Computed values

Within r²SCAN, a neutral O vacancy in BaSr4O5 (C2/m) (site 2c at 0 0 0.5, O-rich) is found to have an E_form of 6.8 eV. A neutral P-site vacancy in YPtP (P-6m2) (P-rich limit) was studied in r²SCAN, where its E_form equals 3.4 eV. Within r²SCAN, a neutral O vacancy in rhombohedral BaTiO3 (R3m) (O-rich) (remark: may be in an excited spin state) is found to have an E_form of 5.7 eV. Within r²SCAN, a neutral Mg-site vacancy in half-Heusler MgNiBi (F-43m) (Mg-rich limit) is found to have an E_form of 1.7 eV. Within r²SCAN, a neutral S-site vacancy in CoNb3S6 (P6322) (S-rich limit) is found to have an E_form of 3.5 eV. A neutral P vacancy in InAl3P4 (P-43m) (P-rich) was studied in r²SCAN, where its E_form equals 4.1 eV. A neutral La-site vacancy in La4MgRu (F-43m) (Wyckoff site 24f, x = 0.31, y = 0, z = 0, La-rich chemical potential) was studied in r²SCAN, where its E_form equals 1.5 eV. A neutral Co vacancy in Co3Si (P63/mmc) (Co-rich) was studied in r²SCAN, where its E_form equals 1.0 eV. Within r²SCAN, a neutral Sn-site vacancy in MnP-type PdSn (Sn-rich limit) is found to have an E_form of 1.9 eV. A neutral O-site vacancy in KLiWO4·H2O (Pbca) (Wyckoff position 8c at (0.14, 0.61, 0.45), O-rich limit) was studied in r²SCAN, where its E_form equals 3.7 eV. A neutral Ti-site vacancy in Ti8GeSi7 (P-1) (Wyckoff 2i, x = 0.09, y = 0.41, z = 0.13, titanium-rich growth) was studied in r²SCAN, where its E_form equals 3.0 eV. A neutral Ti-site vacancy in epsilon-titanium(II) oxide (Wyckoff 2d, x = 1/3, y = 2/3, z = 0.5, titanium-rich growth) was studied in r²SCAN+U, where its E_form equals 1.5 eV. A neutral Cr-site vacancy in L12 CrPt3 (Pm-3m) (Cr-rich limit) was studied in r²SCAN, where its E_form equals 1.8 eV. A neutral N-site vacancy in Ga3AlN4 (P-43m) (N-rich limit) was studied in r²SCAN, where its E_form equals 4.7 eV. Within r²SCAN, a neutral Hf vacancy in Hf2Ni12P7 (P-6) (site 1d at 1/3 2/3 0.5, Hf-rich) is found to have an E_form of 2.6 eV. Within r²SCAN, a neutral Cu-site vacancy in LaCuW2O8 (P-1) (Cu-rich limit) is found to have an E_form of -0.3 eV. Within r²SCAN, a neutral O-site vacancy in cubic perovskite LaCuO3 (O-rich limit) (remark: Another defect let the crystal relax to a form that is 16 meV per atom lower, so the crystal is unstable at 0 K, and these numbers are for the undistorted form) is found to have an E_form of 1.2 eV. A neutral Cd-site vacancy in CdZn3S4 (P-43m) (Cd-rich limit) was studied in r²SCAN, where its E_form equals 4.2 eV. A neutral N-site vacancy in filled beta-Mn-type Mo3Pd2N (N-rich limit) was studied in r²SCAN, where its E_form equals 2.8 eV. Within r²SCAN, a neutral Ge-site vacancy in chalcopyrite zinc germanium diphosphide (I-42d) (Ge-rich limit) (remark: ends as P on Ge's site beside a vacancy of P) is found to have an E_form of 2.2 eV. A neutral Ti-site vacancy in Ti6GaC4 (Cmcm) (Wyckoff position 4c at (0, 0.14, 0.25), Ti-rich limit) was studied in r²SCAN, where its E_form equals 3.6 eV. A neutral P-site vacancy in SrNi2P2 (I4/mmm) (P-rich limit) was studied in r²SCAN, where its E_form equals 2.1 eV. Within r²SCAN+rVV10, a neutral Te vacancy in zinc-blende CdTe (F-43m) (Te-rich) is found to have an E_form of 2.9 eV. Within r²SCAN, a neutral Si-site vacancy in Sc2SiS (Cmcm) (Si-rich limit) is found to have an E_form of 2.3 eV. Within r²SCAN, a neutral Hf-site vacancy in CeHf3O8 (P1) (1a position, fractional coordinates 0.48, 0.51, 0.95, hafnium-rich environment) is found to have an E_form of 15.2 eV. A neutral Nb vacancy in fergusonite LuNbO4 (C2/c) (Nb-rich) was studied in r²SCAN (remark: ends as O on Nb's site beside a vacancy of O), where its E_form equals 14.2 eV. Within r²SCAN, a neutral Co-site vacancy in WCo3 (P-6m2) (cobalt-rich environment, 2h position, fractional coordinates 1/3, 2/3, 0.27) (remark: ends as W on Co's site beside a vacancy of W) is found to have an E_form of 0.5 eV. Within r²SCAN, a neutral Cd-site vacancy in MgCdGe2P4 (I-4) (Cd-rich limit) is found to have an E_form of 3.3 eV. Within r²SCAN+rVV10, a neutral Se-site vacancy in 2H-tungsten(IV) selenide (Se-rich limit) is found to have an E_form of 3.1 eV. A neutral Pb-site vacancy in DyAgPb (P63mc) (Pb-rich limit) was studied in r²SCAN (remark: ends as Ag on Pb's site beside a vacancy of Ag), where its E_form equals 2.0 eV. A neutral Ni-site vacancy in TiNiP (Pnma) (Ni-rich limit) was studied in r²SCAN, where its E_form equals 1.1 eV. A neutral O vacancy in SrRu2O8 (R-3) (site 18f at 0.06 0.26 0.61, O-rich) was studied in r²SCAN, where its E_form equals 0.9 eV.